Calculated properties

The Br_Se defect (site 1 of 2) in ordered GeS₀.₅Se₁.₅ (C2, No. 5) (doped at 1 in 18, biaxially strained by +2% in the (100) plane (tetragonal {001})) was studied in PBE, where its a equals 10.99 Å, its lattice parameter b equals 6.189 Å, its length of lattice vector c equals 6.065 Å, its mean dopant–neighbour distance over the 2 closest atoms equals 2.566 Å and its volumetric strain based on volume per atom equals 1.782 %.
Within PBE, V substituting for Hf (site 1 of 2) in ZrHf3O8 (P-4m2) (1 in 6) is found to have an a of 3.979 Å, a length of lattice vector c of 10.52 Å, a mean dopant–neighbour distance over the 6 closest atoms of 1.982 Å and a volumetric strain based on volume per atom of -2.611 %.
C substituting for N (next to 1 Al and 3 Ga) in GaAlN2 (P3m1) (under -2% of biaxial strain in the (0001) plane, 1 in 18) was studied in PBEsol, where its a equals 3.083 Å, its length of lattice vector c equals 5.184 Å, its mean dopant–neighbour distance over the 4 closest atoms equals 1.935 Å and its volumetric strain based on volume per atom equals 0.714 %.
Ti₃C₂Si MAX phase was studied in r²SCAN, where its a equals 3.071 Å and its length of lattice vector c equals 17.69 Å. As measured, Ti3C2Si (P63/mmc) has a = 3.07, c = 17.67 Å.
Within PBE, As substituting for Se (site 6 of 6) in PbHg2Zn3Se6 (Cm) (16.7% As) is found to have an a of 15.21 Å, a lattice parameter b of 4.079 Å, a length of lattice vector c of 11.53 Å, a mean dopant–neighbour distance over the 4 closest atoms of 2.505 Å and a volumetric strain based on volume per atom of -0.360 %.
Within PBE, SnSi4C5 (P3m1) is found to have an a of 3.193 Å and a length of lattice vector c of 13.15 Å.
Within PBEsol, FePdNi (Imm2, No. 44) is found to have an a of 2.627 Å, a lattice parameter b of 3.501 Å, a length of lattice vector c of 7.979 Å, a ρ of 9.998 g cm⁻³, an average nearest-neighbor distance of 2.528 Å and a closest atom–atom distance of 2.495 Å.
The In_Si defect in CdSnSi₂O₇ (C2, No. 5) (1/6 substitution) was studied in PBEsol, where its a equals 6.798 Å, its lattice parameter b equals 8.660 Å, its length of lattice vector c equals 4.776 Å, its mean dopant–neighbour distance over the 4 closest atoms equals 2.030 Å and its volumetric strain based on volume per atom equals 3.775 %.
N substituting for O (site 2 of 5) in W3ReO12 (P4/mmm) (1 in 24) was studied in r²SCAN, where its a equals 7.603 Å, its length of lattice vector c equals 3.804 Å, its mean dopant–neighbour distance over the 2 closest atoms equals 1.869 Å and its volumetric strain based on volume per atom equals 0.388 %.
Within PBEsol, GaP (P3m1, No. 156) is found to have an a of 3.832 Å and a length of lattice vector c of 6.310 Å.
The Al_Zn defect in ZnGeN₂ (P3m1, No. 156) (25% Al substitution) was studied in PBE, where its a equals 3.249 Å, its length of lattice vector c equals 5.264 Å, its mean dopant–neighbour distance over the 4 closest atoms equals 1.923 Å and its volumetric strain based on volume per atom equals 0.428 %.
Within PBE, the Te_As defect (site 2 of 5) in Ga₄Al₂As₅Sb (P3m1, No. 156) (1/15 substitution) is found to have an a of 4.144 Å, a length of lattice vector c of 20.44 Å, a mean dopant–neighbour distance over the 4 closest atoms of 2.758 Å and a volumetric strain based on volume per atom of 2.079 %.